Simulation summary

compound  space group  case  theory  remark  result  measured
CoPtSi  Pm, #6  -  MACE-MPA-0 (machine-learned potential)  without LO-TO splitting  highest-frequency Γ mode without LO–TO splitting 403 cm^-1  -
NaCl-type thallium bromide  -  +1.2% uniaxial strain along [001]  HSE06@PBE  -  calculated band-gap energy 2.54 eV  unstrained TlBr (cubic, Pm-3m): band gap = 2.68 eV (298 K)